First-principles data

Mo3Si (Pm-3n, cubic), Cr3Si structure, under uniaxial tensile stress along [100]
functional: DFT (r2SCAN)
remark: past the first instability in r2SCAN
volume change (at 35% tensile strain): 20.7 %
volume change (at 37.5% tensile strain): 22.3 %

3C-GaP, Mg_Ga-Zn_Ga associate, charge -1, spin 1/2, about Cs symmetry, nucleus: P with 4 Ga at 2.35 to 2.37 Å, 3.73 Å from the atom with the most spin, mean of 2 alike
functional: hybrid DFT (HSE06)
remark: probably depends on the cell's size
net spin on the atom (in its Voronoi cell): 0.029 electrons
net s spin on the atom (in its PAW sphere): 0.001 electrons
net p spin on the atom (in its PAW sphere): 0.019 electrons

free-standing rs-AlN(110) (bulk space group Fm-3m, thickness of 10 cation layers), 2×2 lateral supercell (A = 46 Å²), top and bottom surfaces each carrying 2 HF
functional: r²SCAN+rVV10
remark: not checked against measurements
effective coordination number in cation layer 1 (counted from the surface, mean of both faces): 4.3
effective coordination number in cation layer 2 (counted from the surface, mean of both faces): 5.9
effective coordination number in cation layer 3 (counted from the surface, mean of both faces): 6.0
effective coordination number in cation layer 4 (counted from the surface, mean of both faces): 6.0
effective coordination number in cation layer 5 (counted from the surface, mean of both faces): 6.0

β-Ga2O3 (C2/m, monoclinic), Fe_Ga-Ge_Ga associate, charge 0, spin 2, on the Ga site with 4 O at a mean 1.84 Å and the Ga site with 6 O at a mean 2.00 Å, about C1 symmetry, nucleus: Fe with 6 O at 2.00 to 2.20 Å, part of the defect and with the most spin
functional: PBEsol on HSE06 geometries
net spin on the atom (in its Voronoi cell): 3.674 electrons

a single Ti adatom on bare MgO(100)
functional: rev-vdW-DF2
remark: the same calculation in r2SCAN+rVV10 missed its lab check on metal adatoms
adsorption energy from the free atom (negative if bound): -1.777 eV

alpha-quartz SiO2, Te_O center, charge +1, spin 1/2, about C1 symmetry, nucleus: O with 2 Si at 1.59 to 1.63 Å, 3.19 Å from the atom with the most spin
functional: hybrid DFT (HSE06)
principal ¹⁷O hyperfine value (smallest in size): 1.43 MHz
principal ¹⁷O hyperfine value (middle in size): 1.66 MHz
principal ¹⁷O hyperfine value (largest in size): -6.19 MHz
core-polarization part of the isotropic ¹⁷O hyperfine coupling: 1.90 MHz

decomposition of CH2CHCH2* to CH2CHCH* + H* over Al/Rh-terminated RhAl(110) in the presence of coadsorbed AlCl (5.9 nm⁻²), A = 1.01 nm²
functional: harmonic transition-state theory on optB88-vdW//rev-vdW-DF2
remark: the same calculation in rev-vdW-DF2 missed its lab check on clean surfaces' barriers; an adsorbed state may be short-lived; a lower path, on which other bonds change too, may exist; only an estimate, as no saddle converged
log10 of the forward rate constant in s⁻¹ (200 °C): -2.2
log10 of the forward rate constant in s⁻¹ (300 °C): 0.6
log10 of the forward rate constant in s⁻¹ (400 °C): 2.5
log10 of the backward rate constant in s⁻¹ (300 °C, per site at unit coverages): 10.5

Nb_4 cluster on the clean distorted cubic TaN(100) surface, lowest total energy among the structures sampled, no cluster-surface reaction
functional: DFT (PBEsol)
remark: the same calculation in r2SCAN+rVV10 missed its lab check; rests on an intact structure that is metastable against reacting with the surface; a soft, vacancy-free slab, unlike the real crystal
binding energy per atom against isolated adatoms (positive if bound): 1.61 eV
energy to detach one atom as an isolated adatom: 2.78 eV
energy per atom relative to the bulk metal: 1.12 eV
energy to split into adsorbed clusters of 2 and 2 atoms: 2.42 eV

α-AlF3(01-12) at its fivefold-coordinated site, reaction Al* + PEt3(g) → Al(PEt3)* at a top Al atom (originally bonded to 5 F), cell area 1.92 nm²
functional: HSE06-D3(BJ)//r²SCAN+rVV10
remark: not checked against measurements
reaction energy of the ligand's uptake: -2.02 eV

exchange reaction MoOCl4(g) + In(CH3)3(g) → MoO(CH3)Cl3(g) + In(CH3)2Cl(g)
functional: ωB97X-D3(BJ)
Mo-Cl distance (reacting bond in the first reactant): 2.27 Å
Mo-Cl Mayer bond order (reacting bond in the first reactant): 1.09
Hirshfeld charge on the Mo in the first reactant: 0.82 e
In-C distance (reacting bond in the second reactant): 2.15 Å
In-C Mayer bond order (reacting bond in the second reactant): 1.03
Hirshfeld charge on the In in the second reactant: 0.60 e

Bi substituted at the Ni position in non-crystalline Ni55W45, average over sites
functional: RPBE on r²SCAN geometries
remark: not checked against measurements; a learned potential made the glass; only 1 site gave a value; sites were chosen for an easy hop of the host's atom
binding energy to a neighbouring Ni vacancy (positive if they attract): -0.20 eV

interstitial H near the interface of amorphous Al2O3 on amorphous Si3N4, 1.1 Å into the amorphous Si3N4 from interface 2, bonded to 1 O at charge +1, bonded to 1 Al + 1 Si at charge -1
functional: TASK
remark: one site in one model; its depth differs with its charge; the same calculation in HSE06 missed its lab check
transition level above valence band of amorphous Si3N4 (+1/-1): 1.10 eV

pristine Al(111), Co atom (in C5H5Co; bonded to 5 C, and to 4 Al of the surface) of the adsorbed product of the step Co(C5H5)(CO)* → Co(C5H5)* + CO* (earlier: CoCp(CO)2 dissociates at its bond to CO), coverage 0.91 × 10¹⁴ cm⁻²
functional: PBEsol ΔSCF on r²SCAN+rVV10 geometries
remark: its lab check passed, but had no case like this; its calibration, in a metal, may not carry over; the product may have lower forms; less sure for a transition metal in a compound
core-level Co 2p3/2 binding energy (from the Fermi level, calibrated to one measured line): 778.56 eV

one He atom on free-standing graphene with a divacancy rebuilt as three pentagons and three heptagons
functional: RPBE-D3(0) on r²SCAN+rVV10 geometries
remark: r2SCAN+rVV10 missed its lab check on the few such cases measured
adsorption energy (in its physisorption well, negative if bound): -0.026 eV

InP (P63mc), wurtzite structure, in tension along [10-10], other stresses relaxed
functional: DFT (r2SCAN)
remark: not checked against measurements
engineering tensile strain at the peak stress: 18.4 %

aqueous Si-O bond scission in Si(NH2)3-OSiH3, a silicon oxynitride cluster, by 2 HF, 3 more waters included explicitly, 1 mol dm⁻³ etchant with its components already associated, proceeds associatively
functional: PBE0-D3(BJ)/SMD//B3LYP-D4
remark: this method missed its lab check
Gibbs energy of the third intermediate relative to the separated reactants (adduct, 25 °C): -100.7 kJ/mol
Gibbs energy of the fourth transition state relative to the separated reactants (Si-O breaks, 25 °C): -28.2 kJ/mol
Gibbs energy of the product complex relative to the separated reactants (25 °C): -84.0 kJ/mol

Mo (Im-3m, cubic), (100) cleavage through a layer of substitutional Ta on Mo sites, tantalum sheet concentration 2.52/nm², equivalent to 1 in every 4 primitive planar cells, neutral supercell, split at an interlayer distance of 1.58 Å
functional: DFT (r2SCAN)
remark: not checked against measurements; may be of another magnetic state; r2SCAN probably overstates the clean faces' magnetism
change in the rigid work of separation per Ta atom (from the pure crystal's): 0.15 eV
peak traction (in rigid separation): 43.4 GPa
relative change in the peak traction (from the pure crystal's): 1.3 %

amorphous multicomponent oxide with In, Ga and Zn cations in a mole ratio of 2:1:3, Zn atom (bonded to 4 O at 1.86 to 2.05 Å), quenched, defect-free, sample ID 4
functional: DFT (r2SCAN)
remark: such values missed their lab check; a learned potential made the glass
quadrupole coupling C_Q of ⁶⁷Zn: 26.3 MHz
field-gradient asymmetry η: 0.55

amorphous Ga-Zn oxide (Ga:Zn = 5:1), O atom (neighbours Ga at 1.81 Å (which has 4 O), Ga at 1.89 Å (5 O), Ga at 1.96 Å (5 O); 2.74 Å from the defect) at an O vacancy holding one H (charge +1; as H on metal; the missing O was bonded to 3 Ga; nearest metals Ga at 1.9 Å, Ga at 2.0 Å, Ga at 2.1 Å, Ga at 3.0 Å and Ga at 3.5 Å)
functional: DFT (r2SCAN)
remark: such values missed their lab check; a learned potential made the glass
quadrupole coupling C_Q of ¹⁷O: 4.29 MHz
field-gradient asymmetry η: 0.31

zinc-blende BN, C_i center, net charge -1, 1 unpaired e⁻, 1E20 defects/cc, free-carrier scattering omitted
functional: HSE06 (partly with r²SCAN force constants) + T-matrix and Boltzmann transport
remark: the same calculation in r2SCAN missed its lab check on dopants that give free carriers; the defect's scattering is probably a little low; leaves out scattering by the defect's spin or reorientation; from a small supercell, whose images affect the defect strongly
reduction of the lattice thermal conductivity at 300 K: 54 %
added thermal resistivity at 300 K: 1.3 m K/kW

(111) CaF2 surface, reaction Ca* + 2 F* + SiH4(g) → Ca vacancy + CaHF(g) + SiH3F(g) at a top Ca atom (originally bonded to 7 F), cell area 1.52 nm²
functional: ωB97M-V//r²SCAN+rVV10
remark: r2SCAN+rVV10 missed its lab check on which materials etch
overall reaction energy per atom removed: 7.66 eV

monoclinic ZrO2 (P21/c), La on Zr's site next to interstitial F, charge -2, atom: Zr with 7 O at 2.01 to 2.32 Å and 1 F at 2.25 Å, 2.3 Å from the defect
functional: DFT (r2SCAN)
Bader charge of Zr (ground state): 2.65 e
change in the Bader charge of Zr (from the perfect crystal): -0.01 e

α-Al2O3 (R-3c), Bi on Al's site, net spin 0 μB at charge +2 and 1 μB at charge +1
functional: HISS
mass-weighted displacement ΔQ between the charge states (+2/+1): 2.63 amu^½ Å
largest displacement of an atom between the charge states (+2/+1): 0.16 Å

Ta2AlC (P63/mmc, hexagonal), K diffusing by the vacancy mechanism, on the Al sublattice, in a pair with one Al vacancy
functional: RPBE on r²SCAN geometries
remark: not checked against measurements; a lower resting form in this method isn't counted; activation energies built on it missed their lab check
migration barrier (within the (001) plane): 0.94 eV
top of the highest hop in which the guest moves (above the lowest guest-vacancy pair): 0.94 eV